[r2SCAN] LuB2C2 (P4/mbm): real permittivity ε′ at 633 nm = 0.96, imaginary permittivity ε″ at 633 nm = 6.3
[r2SCAN] TiV2B6 (P6/mmm): mean Bader charge on titanium atoms = 1.52 e, mean Bader charge on vanadium atoms = 1.31 e, mean Bader charge on boron atoms = -0.69 e
[r2SCAN] W2RuPt (P4/mmm): bulk modulus B0 = 329 GPa
[r2SCAN] YNb2Ru2 (I4/mmm): ρλ along the worst axis = 16.3 ×10⁻¹⁶ Ω m²
[r2SCAN] K2Cr2HAsO10 (P3221): pressure coefficient of the band gap dE_g/dP = 4.2 meV/GPa, calculated derivative of the band gap with respect to ln V = -0.11 eV, calculated dE_g^dir/d ln V = -0.07 eV, B = 26.1 GPa
[r2SCAN] Ti2NbZn2 (P-1): CIELAB lightness L* = 79, redness (a*) = 0.00, color parameter b* = 1, CIELAB chroma C* = 1
[r2SCAN] La2MoN4 (P21/c): bulk modulus B0 = 122 GPa
[r2SCAN] Li2SrNpF8 (C2): K/G = 2.74, speed of sound (longitudinal) = 4.46 km s⁻¹, shear wave velocity = 2.21 km s⁻¹, average sound velocity = 2.48 km s⁻¹, Debye temperature (ΘD) = 313 K, glass limit of κ_lat = 0.89 W/m-K
[r2SCAN] Ba3ZnO4 (R-3c): electron DOS effective mass = 1.6 m₀, effective density of states in the conduction band at 300 K = 5.1e+19 cm⁻³, splitting between the lowest and second-lowest conduction bands = 0.54 eV, hole effective mass mp* = 1.7 m₀, valence band DOS mass = 3.8 m₀, valence band effective density of states Nv at 300 K = 1.9e+20 cm⁻³
[r2SCAN] CuCr4VSe8 (F-43m): mean combined spin moment of each Cr atom and the polarization it induces = 2.98 μ_B, mean combined spin moment of each V atom and the polarization it induces = 2.07 μ_B
[r2SCAN] MgCu2Au2 (C2/m): average imaginary part of the interband relative permittivity (800–2500 nm) = 24
[r2SCAN+U+rVV10 shifted to the HSE06 gap] Mn3In4Cl10 (I4/mmm): no(589 nm) = 2.12, nc(589 nm) = 2.14
[r2SCAN] Sc3P2Se (P-3m1): real permittivity ε′ at 633 nm = 7.7, imaginary permittivity ε″ at 633 nm = 6.9
[r2SCAN+rVV10] C15H9NO3 (P21): electron occupation of the 2p subshell per carbon atom = 2.8, centroid of the occupied C 2p PDOS (E_VBM = 0) = -4.33 eV, electron occupation of the 1s subshell per hydrogen atom = 0.7, centroid of the occupied H 1s PDOS (E_VBM = 0) = -5.38 eV, electron occupation of the 2p subshell per oxygen atom = 4.4, centroid of the occupied O 2p PDOS (E_VBM = 0) = -3.32 eV
[r2SCAN+rVV10 shifted to the HSE06 gap] Fr2NaSbCl6 (Fm-3m): zero-frequency electronic refractive index = 1.87, clamped-ion dielectric permittivity ε(∞) = 3.51, 589 nm refractive index = 1.93, Abbe coefficient = 20, E_onset (direct absorption, α = 1/μm) = 4.08 eV, calculated optical absorption onset relative to Eg = 0.19 eV
[r2SCAN + SOC] K4Nb2S11 (Pca21): valence-band spin splitting = 0.00 meV, conduction-band spin splitting = 5 meV
[r2SCAN] HfTa4B6 (Cmmm): unscreened plasma frequency = 4.25 eV, Fermi-surface rms average of vF = 7.14 ×10⁵ m/s, resistivity–mean free path product (ρλ) = 20.3 ×10⁻¹⁶ Ω m², plasma frequency along the direction where it is lowest = 4.03 eV, ωp,max = 4.63 eV, best-axis ρλ = 16.9 ×10⁻¹⁶ Ω m²
[r2SCAN] RbHClF (Ima2): electron DOS effective mass = 0.48 m₀, effective density of states in the conduction band at 300 K = 8.3e+18 cm⁻³, splitting between the lowest and second-lowest conduction bands = 1.93 eV, hole effective mass mp* = 4.5 m₀, valence band DOS mass = 7.2 m₀, valence band effective density of states Nv at 300 K = 4.9e+20 cm⁻³
[r2SCAN] ZnAu2O4 (I41/a): mean atomic volume = 12.0 A^3/atom
[r2SCAN] KNa2GaO3 (Pnma): electron occupation of the 2p subshell per oxygen atom = 5.2, centroid of the occupied O 2p PDOS (E_VBM = 0) = -1.13 eV
[HSE06] AuF4 (Fdd2): maximum absolute site-projected moment within Au spheres = 0.40 μ_B, maximum absolute site-projected moment within F spheres = 0.16 μ_B
[r2SCAN+U] Cr2SnGeO8 (C2/m): mean atomic volume = 10.2 A^3/atom
[r2SCAN] Hf2TaAl (P4/mmm): electron occupation of the 5d subshell per hafnium atom = 3.1, hafnium 5d band centre (filled states only, Fermi level at zero) = -2.05 eV, electron occupation of the 5d subshell per tantalum atom = 4.1, tantalum 5d band centre (filled states only, Fermi level at zero) = -1.75 eV, electron occupation of the 3p subshell per aluminum atom = 2.4, aluminum 3p band centre (filled states only, Fermi level at zero) = -2.86 eV
[r2SCAN+U] CdFeNpO6 (P42nm): ΔHf = -1.96 eV atom⁻¹
[r2SCAN+U] Fe2InO4 (C2/m): elastic constant C46 = -8.4 GPa
[r2SCAN + SOC] CaZnAs (C2/m): band gap Eg including spin-orbit coupling (r2SCAN) = 0.62 eV
[r2SCAN+rVV10] Zr2Te3 (C2/c): CIELAB lightness L* = 67, redness (a*) = -2, color parameter b* = 1, CIELAB chroma C* = 3
[r2SCAN] Zn8Ga2Al (C2/m): first-neighbor distance r(Zn–Ga) = 2.49 Å, first-neighbor distance r(Zn–Zn) = 2.51 Å, first-neighbor distance r(Zn–Al) = 2.58 Å
[r2SCAN shifted to the HSE06 gap] Ba4Cr2NbS9 (P321): zero-frequency electronic refractive index = 2.54, clamped-ion dielectric permittivity ε(∞) = 6.43, 589 nm refractive index = 2.83, optical anisotropy Δn in the long-wavelength limit = 0.306, Δn(589 nm) = 0.654, E_onset (direct absorption, α = 1/μm) = 2.23 eV
[r2SCAN+rVV10 shifted to the HSE06 gap] Ca2MnSe3 (Cmcm): zero-frequency electronic refractive index = 2.35, clamped-ion dielectric permittivity ε(∞) = 5.53, 589 nm refractive index = 2.50, optical anisotropy Δn in the long-wavelength limit = 0.038, Δn(589 nm) = 0.053, E_onset (direct absorption, α = 1/μm) = 3.21 eV
[r2SCAN+rVV10] TlEuS2 (R-3m): optical reflectivity R at 450 nm = 20 %, optical reflectivity R at 550 nm = 14 %, optical reflectivity R at 633 nm = 13 %, optical reflectivity R at 650 nm = 12 %
[r2SCAN + SOC] Y3ONSe2 (C2/m): valence-band spin splitting = 0.00 meV, α (VB spin splitting) = 0.00 eV Å, conduction-band spin splitting = 0.00 meV, coefficient α of the linear-in-k spin splitting in the conduction band = 0.00 eV Å